Calculated properties

hexagonal HfAuAl (P6_3/mmc, #194), Au_{i}⁰, supercell size: 36 atoms
functional: DFT-r2SCAN
remark: doubtful: the cell's symmetry or starting geometry may have kept it from a lower structure
largest shift of a host atom: 0.614 Å

triclinic Ag7Al (P-1, #2), N_{i}⁰, supercell size: 24 atoms
functional: DFT-r2SCAN
largest shift of a host atom: 0.315 Å

rhombohedral Ba6Pt2PdAu (R3, #146), Pd_{i}⁰, supercell size: 30 atoms
functional: DFT-r2SCAN
largest shift of a host atom: 0.178 Å

tetragonal V5RuGa2 (P-4m2, #115), O_{i}⁰, supercell size: 32 atoms
functional: DFT-r2SCAN
largest shift of a host atom: 0.204 Å

BaHAt (P4/nmm), neutral Ba interstitial, 24-atom cell
functional: DFT-r2SCAN
largest shift of a host atom: 0.476 Å

ScAlN2 (Pmc21), neutral Al interstitial, 32-atom cell
functional: DFT-PBEsol
largest shift of a host atom: 2.126 Å

trigonal Rb2LiAlH6 (P-3m1, #164), F_{i}⁰, supercell size: 60 atoms
functional: DFT-r2SCAN
largest shift of a host atom: 3.123 Å

Pb7SSe2Te4 (P1), neutral Pb interstitial, 28-atom cell
functional: DFT-PBEsol
remark: doubtful: the result may have an error that comes from the set-up or the analysis
largest shift of a host atom: 3.316 Å

trigonal In5GaP4As2 (P3m1, #156), H_{i}⁰, supercell size: 36 atoms
functional: DFT-r2SCAN
largest shift of a host atom: 0.476 Å

RbCoO6I (P312), neutral H interstitial, 27-atom cell
functional: DFT-r2SCAN
largest shift of a host atom: 0.199 Å

hexagonal Sr3Ca3As4P2 (P-62m, #189), P_{As}⁰, supercell size: 36 atoms
functional: DFT-HSE06
largest shift of a host atom: 0.050 Å

rhombohedral Li3MoO3F3 (R3, #146), Va_{O}⁰, supercell size: 40 atoms
functional: DFT-r2SCAN
largest shift of a host atom: 0.296 Å

triclinic ScCu2Zn10 (P-1, #2), B_{i}⁰, supercell size: 26 atoms
functional: DFT-r2SCAN
largest shift of a host atom: 0.723 Å

monoclinic Si5C (P2/m, #10), Si_{i}⁰, supercell size: 24 atoms
functional: DFT-r2SCAN
largest shift of a host atom: 1.456 Å

tetragonal Ta4FeCo (I422, #97), H_{i}⁰, supercell size: 24 atoms
functional: DFT-r2SCAN
largest shift of a host atom: 0.069 Å

cubic MgInBi (F-43m, #216), Bi_{i}⁰, supercell size: 24 atoms
functional: DFT-r2SCAN
largest shift of a host atom: 2.930 Å

Sc3Cu4Sn2 (P31m), neutral Sn-on-Sc antisite, 27-atom cell
functional: DFT-r2SCAN
largest shift of a host atom: 0.137 Å

Sr2Au4Ga3Al (P-4m2), neutral Ga interstitial, 30-atom cell
functional: DFT-r2SCAN
largest shift of a host atom: 2.326 Å

t-tellurium, Te_{i}⁰, supercell size: 27 atoms
functional: DFT-PBEsol
largest shift of a host atom: 1.022 Å

orthorhombic Si3CGe2 (C222_1, #20), C_{Si}⁰ (next to 1 C), supercell size: 24 atoms
functional: DFT-r2SCAN
largest shift of a host atom: 0.283 Å

Mg5MnS6 (C2/m), neutral F interstitial, 36-atom cell
functional: DFT-HSE06
largest shift of a host atom: 0.735 Å

orthorhombic Tl2SnO3 (Pnma, #62), Li_{i}⁰, supercell size: 48 atoms
functional: DFT-r2SCAN
largest shift of a host atom: 0.990 Å

LaYGa2Al2 (P-3m1), neutral La interstitial, 24-atom cell
functional: DFT-r2SCAN
largest shift of a host atom: 0.770 Å

trigonal Ba3FeBi2O9 (P-3m1, #164), O_{i}⁰, supercell size: 30 atoms
functional: DFT-r2SCAN
largest shift of a host atom: 0.800 Å